- LaCu2GaGe in P4/nmm: r2SCAN width of the hyperbolic region 0.00 eV, mean imaginary part of the interband dielectric function from 800 to 2500 nm 25